Calculated properties

| Formula | Space group | Theory | Remark | Result |
|---|---|---|---|---|
| Ga3Sc | Fm-3m | BEEF-vdW | - | N(E) within ~0.2 eV of E_F 0.716 states/eV per atom; average electron speed at the Fermi level 6.413 10⁵ m/s |
| Ga5N3P2 | R3m | PBEsol | - | N(E) within ~0.2 eV of E_F 0.051 states/eV per atom |
| Ga2AgLu3 | P4/mmm | rev-vdW-DF2 | - | N(E) within ~0.2 eV of E_F 0.688 states/eV per atom |
| SnAu2In2 | P-3m1 | PBEsol | doubtful | N(E) within ~0.2 eV of E_F 0.362 states/eV per atom |